Computed values

Calculations on a (11-20) slab of Sn4C3Ge (space group R3m, no. 160) (9.4 Å thick film) with r2SCAN (remark: doubtful) yield a work function Φ of 4.50 eV.
Calculations on a (11-20) slab of CoFe (space group R-3m, no. 166) (6.2 Å thick film) with PBE yield a work function Φ of 3.52 eV.
Calculations on a (0001) slab of β-WSi2 (11.0 Å thick film) with PBEsol yield a work function Φ of 4.40 eV. Experiment gives WSi2 (I4/mmm) a work function of 4.62 eV.
Calculations on a (010) slab of MnP-type PdGe (7.0 Å thick film) with r2SCAN yield a work function Φ of 4.52 eV.
With PBEsol, we obtain for a (110) slab of PtPdSi (space group F-43m, no. 216) (10.1 Å thick film) a work function Φ of 5.13 eV.
With r2SCAN, we obtain for a freestanding sheet of PtTe (space group R-3m, no. 166) (4-layer stack) a work function Φ of 4.69 eV.
Calculations on the (100) surface of TiNbO4 (space group Cmmm) (6.6 Å film) with LDA yield a work function Φ of 5.02 eV.
Calculations on a (100) slab of Y3Al2 (space group P42/mnm, no. 136) (16.5 Å thick film) with r2SCAN yield a work function Φ of 3.27 eV.
Calculations on a (11-20) slab of NiAs-type PdSb (4.1 Å thick film) with PBEsol yield a work function Φ of 4.28 eV.
With LDA, we obtain for a sheet of SnNb2S6 (space group C2/m) (2 layers) a work function Φ of 5.95 eV.
Calculations on a (001)-oriented film of CdIn2 (~8 Å thick ({111} of the parent cubic lattice)) with WC yield a work function Φ of 4.10 eV.
Calculations on the (100) surface of In3P2As (space group I4/mmm) (7.8 Å film) with r2SCAN yield a work function Φ of 4.91 eV.